Calculated properties

A surface Zn atom (bonded to 4 O; 1.4 Å below the adsorbate-free surface's top heavy atom) beside intact adsorbed ZnEt2 on (0001)-oriented wurtzite-phase ZnO, surface-hydroxylated to 5.6 bridging OH groups/nm² (coverage 0.92 per nm²) was studied in r²SCAN+rVV10 (remark: the slab has an unscreened polarization field; at best metastable, as a reacted form is lower; a bond of the surface opens), where its smallest bonded Zn–O distance equals 1.94 angstrom and its longest Zn–O bond length equals 2.10 angstrom.